LaY [P-6m2]
functional: LDA
volume: 31.3 Å³/atom

Ag [R-3m], (0001) facet, 21.3 Å thick layer
functional: SCC-DFTB (tight binding)
DOS within ~0.2 eV of E_F: 0.342 states/eV per atom

WCu5 [P6322], Nb substituting for W, 25% Nb
functional: revPBE
DOS within ~0.4 eV of E_F: 0.626 states/eV per atom

periclase (MgO), (001) facet, 6.3 Å thick layer
functional: r²SCAN
CBM depth below vacuum: 1.29 eV
observed: MgO (Fm-3m): electron affinity = 1 eV

cubic Mo4GaS8
functional: LDA
remark: doubtful
DOS within ~0.4 eV of E_F: 0.372 states/eV per atom

ordered Hg0.5Zn0.5Se [P6_3mc]
functional: GGA-PBEsol
volume: 25.5 Å³/atom

B1 TaC
functional: GGA-PBEsol
DOS within ~0.4 eV of E_F: 0.309 states/eV per atom

alpha-quartz SiO2 [P3_221], (0001) facet, 9.1 Å thick layer
functional: GGA-PBE
CBM depth below vacuum: 4.57 eV
observed: SiO2 (phase not stated): electron affinity = 0.9 eV

Na2ThF6 [P-62m], (10-10) facet, 15.6 Å thick layer
functional: r²SCAN
surface energy γ: 0.33 J m⁻²

Zn4Se2STe [Pmm2]
functional: r²SCAN
formation energy per atom: -0.78 eV/atom

zircon-type HfSiO4
functional: GGA-PBEsol
cell parameter a: 6.581 angstrom
unit-cell edge length c: 5.965 angstrom
mass density: 6.956 g/cm^3
average distance from each atom to its closest neighbor: 1.711 angstrom
average bond length from Hf to its 8 closest atoms: 2.184 angstrom
observed: a = 6.572, c = 5.963 Å (hafnon (zircon type), synthetic), density = 6.97 g/cm³ (hafnon (zircon type))

HfSn2S4Se2, neutral Se vacancy (next to 3 Sn) in a sheet, 27-atom simulation cell
functional: vdW-DF-cx
remark: doubtful
ionization potential: 6.01 eV

HfPtSSe3 [Cm], sheet, 1 layer
functional: r²SCAN
theoretical energy band gap: 0.79 eV

chalcopyrite AgGaSe2 [I-42d], (110) surface, 4.2 Å film
functional: SevenNet-l3i5 (machine-learned potential)
surface energy γ: 0.23 J m⁻²

SnGeSi4 [P3m1]
functional: GGA-PBE
remark: without LO-TO splitting
ω_max(Γ): 472 1/cm

Ga3Al5Sb8 [Cm]
functional: r²SCAN
cell parameter a: 15.11 angstrom
b lattice parameter: 8.721 angstrom
unit-cell edge length c: 7.550 angstrom
mass density: 4.668 g/cm^3
average distance from each atom to its closest neighbor: 2.665 angstrom
β angle of the conventional unit cell: 109.5 deg

AlB2-type NbB2 [P6/mmm], C-on-B substitution, 12.5% C-doped, under +1.2% (0001) epitaxial strain
functional: GGA-PBEsol
DOS within ~0.4 eV of E_F: 0.367 states/eV per atom

ordered ZnS0.5Se0.5 [Pmc2_1], (010) facet, 13.4 Å thick layer
functional: GGA-PBEsol
surface energy γ: 0.40 J m⁻²

Hg2Zn2S3Se [P3m1]
functional: GGA-PBE
incompressibility: 56 GPa

Na4HgP2 [R-3m], Ge-on-P substitution, 1 of 8 replaced
functional: r²SCAN
total spin moment m_s of the cell: 1 Bohr magnetons
largest on-site spin moment: 0.191 Bohr magnetons

β-quartz GeO2 [P6222]
functional: GGA-PBE
CBM effective mass: 0.38 mₑ

ordered InSb0.5As0.5 [P-4m2]
functional: GGA-PBE
highest phonon frequency at q = 0 for the cell used in the calculation: 186.6 1/cm
ΔE_mix vs. F-43m InAs and F-43m InSb: 20.91 meV atom⁻¹

SnGe2SeTe2 [P3m1], (11-20) facet, 4.2 Å thick layer
functional: PET-MAD-S 1.6 (machine-learned potential)
surface energy γ: 0.22 J m⁻²

WGeSi [Cmcm], (001) surface, 9.3 Å film
functional: GGA-PBE
average distance from each atom to its closest neighbor: 2.556 angstrom
slab thickness d between the centres of the outermost atoms: 7.618 angstrom
shortest interatomic distance: 2.529 angstrom

NaCrSe2 [R-3m]
functional: PBEsol+U
theoretical largest eigenvalue gap in the neighborhood of the Fermi level: 0.438 eV
theoretical energy gap between occupied and unoccupied states: 0.438 eV

ordered Ge1.25Si0.75C [Pm], Ga-on-Ge substitution (site 2 of 5), 10% Ga doping
functional: GGA-PBE
cell parameter a: 6.144 angstrom
b lattice parameter: 3.414 angstrom
unit-cell edge length c: 8.602 angstrom
average bond length at the dopant site (2 nearest neighbors): 2.081 angstrom
relative change in mean atomic volume: -0.257 %

ZrPt2Se6 [P-3m1], P-on-Se substitution (site 2 of 3), 1 of 24 replaced
functional: r2SCAN+D3(BJ)
ΔE_sub: 0.76 eV

YInSc4Ga2N8 [C222]
functional: GGA-PBEsol
hole effective mass (harmonic mean over directions): 0.331 mₑ

LiCaP [P31m], neutral P vacancy (next to 3 Ca and 6 Li), 27-atom simulation cell
functional: WC
total spin moment m_s of the cell: 1 Bohr magnetons
largest on-site spin moment: 0.045 Bohr magnetons

ordered Zn0.75Cd0.25Cl1.5Br0.5 [P3m1]
functional: PET-MAD-S 1.6+D3(BJ) (machine-learned potential)
volume: 22.8 Å³/atom

ordered Sn0.25Si0.75 [P-4m2], Ga-on-Sn substitution, 1 of 8 replaced
functional: revPBE
ΔE_sub: -0.13 eV

Si3Ge2C3 [Fmm2], (110) facet, 11.9 Å thick layer
functional: GGA-PBEsol
work function: 4.82 eV